First-principles data

RbMgP (space group P4/nmm) by r2SCAN+rVV10 => formation energy -0.8 eV/atom